Crystal  Symmetry  Functional  Result
Mg2 Mn1 N4 Ti1  P2/m, #10  DFT-r2SCAN  average atomic basin volume of magnesium from Bader analysis 4.5 Å³; average atomic basin volume of manganese from Bader analysis 7.4 Å³; average atomic basin volume of titanium from Bader analysis 7.0 Å³; average atomic basin volume of nitrogen from Bader analysis 13.0 Å³
CsGdMnS3  Cmcm  r2SCAN+rVV10  average atomic basin volume of cesium from Bader analysis 37.2 Å³; average atomic basin volume of gadolinium from Bader analysis 16.5 Å³; average atomic basin volume of manganese from Bader analysis 13.2 Å³; average atomic basin volume of sulfur from Bader analysis 33.0 Å³
Ba2La2Si4O13  P-1  DFT-r2SCAN  average atomic basin volume of barium from Bader analysis 23.9 Å³; average atomic basin volume of lanthanum from Bader analysis 18.1 Å³; average atomic basin volume of silicon from Bader analysis 2.8 Å³; average atomic basin volume of oxygen from Bader analysis 15.5 Å³
Bi3 Ca6 P1  P21/c, #14  r2SCAN+rVV10  average atomic basin volume of calcium from Bader analysis 16.9 Å³; average atomic basin volume of bismuth from Bader analysis 63.9 Å³; average atomic basin volume of phosphorus from Bader analysis 44.6 Å³
F5 Fr4 Tl1  I4, #79  DFT-r2SCAN  average atomic basin volume of francium from Bader analysis 39.4 Å³; average atomic basin volume of thallium from Bader analysis 31.8 Å³; average atomic basin volume of fluorine from Bader analysis 17.5 Å³
Ge1 La2 Si1  Amm2, #38  DFT-r2SCAN  average atomic basin volume of lanthanum from Bader analysis 25.6 Å³; average atomic basin volume of germanium from Bader analysis 27.6 Å³; average atomic basin volume of silicon from Bader analysis 27.1 Å³
Sc2BC2  I4/mmm  DFT-r2SCAN  average atomic basin volume of scandium from Bader analysis 9.9 Å³; average atomic basin volume of boron from Bader analysis 6.0 Å³; average atomic basin volume of carbon from Bader analysis 16.7 Å³
In4 Mg1 Pd2 Sr1  Amm2, #38  DFT-r2SCAN  average atomic basin volume of strontium from Bader analysis 18.5 Å³; average atomic basin volume of magnesium from Bader analysis 8.7 Å³; average atomic basin volume of palladium from Bader analysis 25.5 Å³; average atomic basin volume of indium from Bader analysis 25.6 Å³
Ni1 Pt2  Cmcm, #63  DFT-r2SCAN  average atomic basin volume of nickel from Bader analysis 10.0 Å³; average atomic basin volume of platinum from Bader analysis 15.9 Å³
CdI2-type CoBr2  -  r2SCAN+U+rVV10  average atomic basin volume of cobalt from Bader analysis 11.4 Å³; average atomic basin volume of bromine from Bader analysis 31.3 Å³
Ag1 O6 Pd1 Te1  P-31c, #163  DFT-r2SCAN  average atomic basin volume of silver from Bader analysis 15.1 Å³; average atomic basin volume of palladium from Bader analysis 10.9 Å³; average atomic basin volume of tellurium from Bader analysis 8.9 Å³; average atomic basin volume of oxygen from Bader analysis 12.5 Å³
F8 Fe1 Na5  Cmmm, #65  r2SCAN+U  average atomic basin volume of sodium from Bader analysis 8.3 Å³; average atomic basin volume of iron from Bader analysis 7.2 Å³; average atomic basin volume of fluorine from Bader analysis 17.1 Å³
Cu3 Sc4 Te8  Imm2, #44  r2SCAN+rVV10  average atomic basin volume of copper from Bader analysis 16.0 Å³; average atomic basin volume of scandium from Bader analysis 11.7 Å³; average atomic basin volume of tellurium from Bader analysis 38.8 Å³
VMo2B2  Cmmm  DFT-r2SCAN  average atomic basin volume of vanadium from Bader analysis 10.2 Å³; average atomic basin volume of molybdenum from Bader analysis 13.9 Å³; average atomic basin volume of boron from Bader analysis 8.2 Å³
Mn1 O6 Sn1 Sr2  P4/mmm, #123  r2SCAN+U  average atomic basin volume of strontium from Bader analysis 15.7 Å³; average atomic basin volume of manganese from Bader analysis 6.8 Å³; average atomic basin volume of tin from Bader analysis 8.8 Å³; average atomic basin volume of oxygen from Bader analysis 12.6 Å³
Ni5 Pt1 Zn2  Cmmm, #65  DFT-r2SCAN  average atomic basin volume of nickel from Bader analysis 11.2 Å³; average atomic basin volume of platinum from Bader analysis 17.3 Å³; average atomic basin volume of zinc from Bader analysis 10.3 Å³
KBa2InI6  R3  r2SCAN+rVV10  average atomic basin volume of potassium from Bader analysis 23.0 Å³; average atomic basin volume of barium from Bader analysis 30.1 Å³; average atomic basin volume of indium from Bader analysis 33.3 Å³; average atomic basin volume of iodine from Bader analysis 59.1 Å³
C4H10Cl2N10Zn  C2/c, #15  r2SCAN+rVV10  average atomic basin volume of zinc from Bader analysis 12.0 Å³; average atomic basin volume of carbon from Bader analysis 6.8 Å³; average atomic basin volume of nitrogen from Bader analysis 13.8 Å³; average atomic basin volume of hydrogen from Bader analysis 3.6 Å³; average atomic basin volume of chlorine from Bader analysis 32.2 Å³
Co1 Ir2 La6 Pd1  R3, #146  DFT-r2SCAN  average atomic basin volume of lanthanum from Bader analysis 28.3 Å³; average atomic basin volume of cobalt from Bader analysis 25.8 Å³; average atomic basin volume of iridium from Bader analysis 34.1 Å³; average atomic basin volume of palladium from Bader analysis 31.9 Å³
O6 Ra1 Ru1 Te1  P312, #149  DFT-r2SCAN  average atomic basin volume of radium from Bader analysis 30.2 Å³; average atomic basin volume of ruthenium from Bader analysis 11.1 Å³; average atomic basin volume of tellurium from Bader analysis 9.1 Å³; average atomic basin volume of oxygen from Bader analysis 15.4 Å³
Au1 Ga1 In1  F-43m, #216  DFT-r2SCAN  average atomic basin volume of gold from Bader analysis 25.6 Å³; average atomic basin volume of indium from Bader analysis 20.5 Å³; average atomic basin volume of gallium from Bader analysis 18.4 Å³
In3 Na3 S8 Sn1  R-3m, #166  DFT-r2SCAN  average atomic basin volume of sodium from Bader analysis 9.5 Å³; average atomic basin volume of indium from Bader analysis 15.0 Å³; average atomic basin volume of tin from Bader analysis 14.5 Å³; average atomic basin volume of sulfur from Bader analysis 30.5 Å³
MnH2C6O4S  C2/c, #15  r2SCAN+rVV10  average atomic basin volume of manganese from Bader analysis 9.9 Å³; average atomic basin volume of hydrogen from Bader analysis 6.7 Å³; average atomic basin volume of carbon from Bader analysis 8.7 Å³; average atomic basin volume of oxygen from Bader analysis 14.4 Å³; average atomic basin volume of sulfur from Bader analysis 27.7 Å³
Au3 Cd1  Pm-3m, #221  DFT-r2SCAN  average atomic basin volume of gold from Bader analysis 19.1 Å³; average atomic basin volume of cadmium from Bader analysis 14.9 Å³
Cr1 Ru1 Zn1  I4mm, #107  DFT-r2SCAN  average atomic basin volume of chromium from Bader analysis 10.7 Å³; average atomic basin volume of ruthenium from Bader analysis 17.2 Å³; average atomic basin volume of zinc from Bader analysis 12.3 Å³
Li6 Mn2 O7  P-1, #2  r2SCAN+U  average atomic basin volume of lithium from Bader analysis 3.0 Å³; average atomic basin volume of manganese from Bader analysis 6.6 Å³; average atomic basin volume of oxygen from Bader analysis 14.0 Å³
O12 Sc6 Ta1  R-3, #148  DFT-r2SCAN  average atomic basin volume of scandium from Bader analysis 8.4 Å³; average atomic basin volume of tantalum from Bader analysis 8.9 Å³; average atomic basin volume of oxygen from Bader analysis 13.1 Å³
Am1 Au1 Cs1 Se3  Cmcm, #63  r2SCAN+rVV10  average atomic basin volume of cesium from Bader analysis 36.4 Å³; average atomic basin volume of gold from Bader analysis 24.0 Å³; average atomic basin volume of americium from Bader analysis 19.8 Å³; average atomic basin volume of selenium from Bader analysis 32.7 Å³
HgInSeI  P3m1  r2SCAN+rVV10  average atomic basin volume of mercury from Bader analysis 30.9 Å³; average atomic basin volume of indium from Bader analysis 23.0 Å³; average atomic basin volume of selenium from Bader analysis 35.4 Å³; average atomic basin volume of iodine from Bader analysis 41.0 Å³
Ag1 Cs3 O8 P2  C2/m, #12  DFT-r2SCAN  average atomic basin volume of cesium from Bader analysis 36.7 Å³; average atomic basin volume of silver from Bader analysis 18.4 Å³; average atomic basin volume of phosphorus from Bader analysis 2.9 Å³; average atomic basin volume of oxygen from Bader analysis 17.1 Å³
Zn2PaNpO8  C2/m  DFT-r2SCAN  average atomic basin volume of zinc from Bader analysis 9.6 Å³; average atomic basin volume of protactinium from Bader analysis 15.9 Å³; average atomic basin volume of neptunium from Bader analysis 13.5 Å³; average atomic basin volume of oxygen from Bader analysis 13.3 Å³
Bi1 Fr2 I6 In1  Fm-3m, #225  r2SCAN+rVV10  average atomic basin volume of francium from Bader analysis 51.0 Å³; average atomic basin volume of bismuth from Bader analysis 24.8 Å³; average atomic basin volume of indium from Bader analysis 24.8 Å³; average atomic basin volume of iodine from Bader analysis 53.9 Å³